Simulation summary

At the PBE level, SrF2 (Pnma) shows a static permittivity of 11.9. Experiment gives SrF2 (Fm-3m) a static permittivity of 6.6. According to r2SCAN, AgCu2In (F-43m, cubic) (pressurized to 2 GPa) has a lattice constant a of 6.240 Å, a density of 9.560 g/cm³, a mean distance to the nearest neighbour of 2.702 Å, a shortest distance from Cu to its first shell of neighbours of 2.702 Å, a longest distance from Cu to its first shell of neighbours of 2.702 Å and a change in volume of -1.655 %. According to PET-MAD-S 1.6 (machine-learned potential), Mg2MoC2F (P-6m2, hexagonal) has an energy of formation of -0.84 eV/atom. According to LDA, CsRbAg2F6 (P4/mmm, tetragonal) (67% unlike-species pairs, P4/mmm ordering) has a density of states within about 0.4 eV of the Fermi level of 0.255 states/eV per atom. According to PBEsol, Mg2ZnO3 (I4/mmm, tetragonal) ((001) in-plane biaxial strain of +1.5%) has a volume of 9.7 Å³/atom. According to PBEsol, rock-salt InN (Fm-3m) has a longitudinal speed of sound in a polycrystal of 6.099 km/s, a transverse speed of sound in a polycrystal of 3.495 km/s and an elastic Debye temperature of 498.2 K. Experimentally, InN (P63mc) has a Debye temperature of 660 K (calorimetric, fit over narrow temperature range, heat capacity Debye fit). At the PBEsol level, WPt (R-3m, rhombohedral) shows an energy of formation of -0.07 eV/atom. According to r2SCAN, KLaZr2O6 (Pmm2, orthorhombic) (remark: doubtful: it includes the strain energy of another functional's geometry) has an energy of formation of -3.54 eV/atom. At the PBEsol level, CdZnH2F2 (Cmmm) shows an energy of formation of -0.91 eV/atom. According to rigid-ion Morse (force field), SrTiO3 (P4mm, tetragonal) (remark: doubtful) has a lowest optical phonon at the zone centre (negative if imaginary) of 169.2 cm⁻¹. At the r2SCAN level, HfZrO4 (Pban, orthorhombic) shows a volume of 11.1 Å³/atom. According to r2SCAN, NbAlN2 (P-3m1, trigonal) ((0001) in-plane biaxial strain of -2.4%) has a lowest optical phonon at the zone centre (negative if imaginary) of 236.2 cm⁻¹. At the rev-vdW-DF2 level, GeSn3O8 (Cmmm, orthorhombic) shows a volume of 12.0 Å³/atom. According to GFN1-xTB (tight binding), Al4SbAs3 (P-43m, cubic) ((001) in-plane biaxial strain of +0.75%) has an energy relative to the unstrained cell of 0.554 meV/atom and a mean in-plane stress, positive in tension of 0.512 GPa. At the PBEsol level, GaTaCGe (P3m1, trigonal) shows a density of states within about 0.2 eV of the Fermi level of 0.378 states/eV per atom. At the PBE+D3(BJ) level, Mo2Se3Te (P3m1, trigonal) ((0001) in-plane biaxial strain of +2.4%) (remark: doubtful) shows a mean electronic relative permittivity of 15.89 and a long-wavelength refractive index (mean over directions) of 3.986.